Simulation summary

Q: What does r2SCAN shifted to the HSE06 gap give for At2Bi3NaO4 (space group Amm2)?
A: The calculated absorption onset relative to the band gap is 0.54 eV, the direct absorption edge (α = 10 μm⁻¹) is 2.76 eV, the 589 nm absorption coefficient due to k-conserving transitions is 0.00 per μm and the photovoltaic efficiency limit of a 0.5 μm film from direct optical transitions is 11.2 %.